Q: What does r2SCAN meta-GGA give for indium triiodide (#147) (temperature: 150)?
A: The r2SCAN-BTE phonon thermal conductivity at 150 K, maximised over all directions is 0.72 W/mK, the isotope-pure κph at T = 150 K, averaged over directions (BTE, r2SCAN) is 0.69 W/mK, the four-phonon scattering fraction for heat-carrying modes at 150 K from the Boltzmann transport equation with r2SCAN is 10.3 %, the phonon mean-free-path at a normalised accumulated thermal conductivity of 0.5 at 150 K (Peierls–Boltzmann equation, r²SCAN) is 44.2 nm, the κ_lat along the a axis at 150 K from the phonon Boltzmann equation in r2SCAN is 0.68 W/mK and the lattice contribution to the thermal conductivity along b at 150 K (Boltzmann transport, r2SCAN meta-GGA) is 0.68 W/mK.